First-principles data

Compound & System & Functional & Result \\
\hline
Mo/Si-terminated tetragonal MoSi₂(110) with one Si atom 4.5 Å below the surface replaced by Sb & - & rev-vdW-DF2 & h_Sb above the clean-surface top atomic plane -4.50 Å; Δr(Sb) relative to the lattice site 0.06 Å; r(Sb–nearest Mo) 2.65 Å; r(Sb–nearest Si) 2.70 Å; Bader charge on Sb 0.03 e; maximum atomic displacement d_max in the host 0.17 Å \\
Sb_Si defect 5.0 Å beneath the Ni/Si-terminated (010) surface of NiSi & axes b < a < c & rev-vdW-DF2 & h_Sb above the clean-surface top atomic plane -4.89 Å; Δr(Sb) relative to the lattice site 0.12 Å; r(Sb–nearest Ni) 2.43 Å; r(Sb–nearest Si) 2.82 Å; Bader charge on Sb 0.41 e; maximum atomic displacement d_max in the host 0.26 Å \\